## K2Au2SnS4 (C222, No. 21)
r2SCAN results
energy of formation: -0.75 eV per atom

## Cs4PdSn4 (P42/nmc, No. 137)
PBE results
energy of formation: -0.32 eV per atom

## K2LiFeF6 (P4/mmm)
r2SCAN+U results
energy of formation: -2.95 eV per atom

## LaScNi2C4 (C2/m, No. 12)
r2SCAN results
energy of formation: -0.33 eV per atom